The point defect Cu_i in Cd3Se2S (#9) was studied in r²SCAN+rVV10, where its volume that one added Cu atom takes up equals 17.4 Å³ and its change of the cell's net moment with one Cu atom added equals 0.00 μB. Within r²SCAN+rVV10, the point defect Cu_i in ordered ZnTe0.5Se0.5 (#160) is found to have a volume that one added Cu atom takes up of 14.5 Å³ and a change of the cell's net moment with one Cu atom added of 0.00 μB. The point defect Cu_i in orthorhombic MgSnN2 was studied in DFT (r2SCAN), where its volume that one added Cu atom takes up equals 19.1 Å³ and its change of the cell's net moment with one Cu atom added equals 0.00 μB. The point defect Cu_i in Y2(CN2)3 (#12) was studied in DFT (r2SCAN), where its volume that one added Cu atom takes up equals 5.9 Å³ and its change of the cell's net moment with one Cu atom added equals 0.00 μB. The point defect Cu_i in MgHg2Se3 (#44) was studied in r²SCAN+rVV10, where its volume that one added Cu atom takes up equals 19.0 Å³ and its change of the cell's net moment with one Cu atom added equals 0.00 μB. Interstitial Cu in KNdO2 (R-3m) was studied in DFT (r2SCAN) (remark: 4f moments left out), where its volume that one added Cu atom takes up equals 4.0 Å³ and its change of the cell's net moment with one Cu atom added equals 0.00 μB. Within DFT (r2SCAN), the point defect Cu_i in TiW7 (#229) is found to have a volume that one added Cu atom takes up of 16.5 Å³ and a change of the cell's net moment with one Cu atom added of 0.00 μB. Within DFT (r2SCAN), the point defect Cu_i in ordered In0.5Al0.5O (#166) is found to have a volume that one added Cu atom takes up of 20.3 Å³ and a change of the cell's net moment with one Cu atom added of 0.00 μB. The point defect Cu_i in akimotoite (MgSiO3) was studied in DFT (r2SCAN), where its volume that one added Cu atom takes up equals 18.0 Å³. Within DFT (r2SCAN), the point defect Cu_i in Ni13Pd2 (#2) is found to have a volume that one added Cu atom takes up of 12.6 Å³ and a change of the cell's net moment with one Cu atom added of -0.37 μB. Interstitial Cu in SrLaNi8B2 (P6/mmm) was studied in DFT (r2SCAN), where its volume that one added Cu atom takes up equals 17.0 Å³ and its change of the cell's net moment with one Cu atom added equals 0.00 μB. The point defect Cu_i in NaPrSe2 (#166) was studied in r²SCAN+rVV10 (remark: in a cell of 12 atoms), where its volume that one added Cu atom takes up equals -1.0 Å³.